First-principles data

1. bcc Mo bicrystal containing interstitial O at an asymmetric Σ75 boundary, (3 -4 0)∥(2 -11 10), misoriented by 52.2°, MLIP stability rank 73/142 (rank 1 most stable), solute coverage 0.67 atoms/nm²: r²SCAN (remark: not checked against measurements) E_seg relative to the most stable site in bulk Mo (negative if bound) -1.44 eV